O vacancy with added F near the amorphous HfO$_{2}$/amorphous In$_{2}$O$_{3}$ interface (1.3 Å from interface 1 on the amorphous In$_{2}$O$_{3}$ side) was studied in r²SCAN (remark: one site in one model; a nearby site is lower; a lower state of another sort isn't counted; a lower structure may be missing; not checked against measurements), where its fluorine binding energy with respect to interstitial F 5.8 Å into amorphous In$_{2}$O$_{3}$ (positive = bound), Fermi level at the valence-band maximum of amorphous In$_{2}$O$_{3}$ equals 1.11 eV.